First-principles data

MgPdAs [F-43m] by DFT-r2SCAN => width of the clear window above the lowest plasmon 0.00 eV, width of the hyperbolic range of photon energy 0.00 eV, chroma C* 44, lightness L* 55, redness a* 44, yellowness b* 4
NaCu2S2 [P-3m1] by r2SCAN+rVV10 => width of the clear window above the lowest plasmon 0.18 eV, width of the hyperbolic range of photon energy 0.55 eV, chroma C* 2, redness a* 2, yellowness b* 0.00, least plasma energy over polarisations 1.57 eV
NaHfSe2 [R-3m] by r2SCAN+rVV10 => width of the clear window above the lowest plasmon 0.61 eV, width of the hyperbolic range of photon energy 1.10 eV, chroma C* 22, lightness L* 49, redness a* -5, yellowness b* -21
Li2CuSn [F-43m] by DFT-r2SCAN => width of the clear window above the lowest plasmon 0.50 eV, width of the hyperbolic range of photon energy 0.00 eV, chroma C* 58, lightness L* 67, redness a* 53, yellowness b* 22
Li4AgH3 [R-3m] by DFT-r2SCAN => width of the clear window above the lowest plasmon 0.52 eV, width of the hyperbolic range of photon energy 2.06 eV, chroma C* 39, lightness L* 77, redness a* -3, yellowness b* 39
K2Ag3BH4 [P-3] by r2SCAN+rVV10 => width of the clear window above the lowest plasmon 0.39 eV, width of the hyperbolic range of photon energy 1.50 eV, chroma C* 7, lightness L* 86, redness a* -1, yellowness b* 7
K4B3N3 [P321] by DFT-r2SCAN => width of the clear window above the lowest plasmon 2.50 eV, width of the hyperbolic range of photon energy 0.21 eV, chroma C* 16, lightness L* 93, redness a* -2, yellowness b* 15
NaHg [I4/mmm] by DFT-r2SCAN => width of the clear window above the lowest plasmon 0.00 eV, width of the hyperbolic range of photon energy 0.01 eV, chroma C* 30, lightness L* 83, redness a* 22, yellowness b* 21
Y2AsS [R-3m] by DFT-r2SCAN => width of the clear window above the lowest plasmon 0.26 eV, width of the hyperbolic range of photon energy 0.00 eV, chroma C* 17, lightness L* 47, redness a* -6, yellowness b* -16
Ca2AuN [Cmcm] by r2SCAN+rVV10 => width of the clear window above the lowest plasmon 0.00 eV, width of the hyperbolic range of photon energy 0.66 eV, chroma C* 0.00, lightness L* 73, redness a* 0.00, yellowness b* 0.00
LiBi2Sb [P4/mmm] by r2SCAN+rVV10 => width of the clear window above the lowest plasmon 0.16 eV, width of the hyperbolic range of photon energy 0.00 eV, chroma C* 0.00, lightness L* 97, redness a* 0.00, yellowness b* 0.00
Sr2Cu3O5 [Immm] by DFT-r2SCAN => width of the clear window above the lowest plasmon 0.58 eV, width of the hyperbolic range of photon energy 2.37 eV, chroma C* 20, lightness L* 66, redness a* -6, yellowness b* 19